DFT results

Formula	Symmetry	System	Method	Result
HfZrSe4	R-3m	neutral Zr vacancy, 24-atom cell	r2SCAN	density of electronic states g(E) within roughly 0.4 eV on either side of the Fermi level 0.150 states/eV per atom
rhombohedral Pb₂SeTe	R3̄m	(112̄0) surface plane, 6.7 Å film	PBEsol	γ_surf 0.5 J/m²